Calculated properties

Pt2Au3 (space group R-3m); r2SCAN; net magnetization: 0.00 μ_B/atom
CaB2C2 (space group I4/mcm); HSE06; net magnetization: 0.00 μ_B/atom
Sc2Rh5Te (space group Pbam); r2SCAN; net magnetization: 0.00 μ_B/atom
VCoP (space group Pnma); r2SCAN+rVV10; net magnetization: 0.00 μ_B/atom
Y4AgS2 (space group I4/mmm); r2SCAN; net magnetization: 0.00 μ_B/atom
MnCu4 (space group I4/m); r2SCAN; net magnetization: 0.81 μ_B/atom
Sc6In3O2 (space group I4/mmm); r2SCAN+rVV10; net magnetization: 0.00 μ_B/atom
Ti3Tc2Zn (space group P4/mmm); r2SCAN; net magnetization: 0.00 μ_B/atom
wurtzite HgS; r2SCAN+rVV10; net magnetization: 0.00 μ_B/atom
Cu2HgO4 (space group I41/a); r2SCAN; net magnetization: 0.00 μ_B/atom
CaCoOSe (space group P63mc); r2SCAN+rVV10; net magnetization: 0.00 μ_B/atom
Ba3Sn5 (space group Cmcm); PBEsol; net magnetization: 0.00 μ_B/atom
NbHTe2 (space group R3m); r2SCAN+rVV10; net magnetization: 0.00 μ_B/atom
sigma-phase Ta2Ir; r2SCAN; net magnetization: 0.00 μ_B/atom
CuGePSe (space group Pca21); r2SCAN+rVV10; net magnetization: 0.00 μ_B/atom
KNbO3 (space group R-3); HSE06; net magnetization: 0.00 μ_B/atom
Cr5Al2C3 (space group R-3m); r2SCAN; net magnetization: 0.00 μ_B/atom
BaSb2Se4 (space group P21/c); r2SCAN+rVV10; net magnetization: 0.00 μ_B/atom
Cu8HgMn7O16 (space group P-1); r2SCAN+U; net magnetization: 0.84 μ_B/atom
Ca8MnGe7O24 (space group P-1); r2SCANh (remark: the magnetic order is undecided); net magnetization: 0.07 μ_B/atom
GaIr2O6 (space group P321); r2SCAN (remark: the magnetic order is undecided); net magnetization: 0.00 μ_B/atom
AgCu2AsSe4 (space group I-42m); r2SCAN+rVV10; net magnetization: 0.00 μ_B/atom
ZrMo2O8 (space group C2/c); HSE06; net magnetization: 0.00 μ_B/atom
Bi24ReTe23Se24 (space group P1); r2SCAN+rVV10; net magnetization: 0.00 μ_B/atom
Ba8La4O11N (space group Pmm2); r2SCAN; net magnetization: 0.00 μ_B/atom
LiNiNbO4 (space group P4122); HSE06; net magnetization: 0.00 μ_B/atom
α-PbO2-type ZnF2; r2SCAN+rVV10; net magnetization: 0.00 μ_B/atom
K4HfSe4 (space group P42/nmc); r2SCAN+rVV10; net magnetization: 0.00 μ_B/atom
Pr2Ti3O8Cl2 (space group Pbcn); r2SCAN (remark: 4f moments left out); net magnetization: 0.00 μ_B/atom
Y2Co2NiB6 (space group Cmmm); r2SCAN; net magnetization: 0.00 μ_B/atom
Sr2CuAl7 (space group P-4m2); r2SCAN; net magnetization: 0.00 μ_B/atom
pyrite-type PtO2; r2SCAN; net magnetization: 0.00 μ_B/atom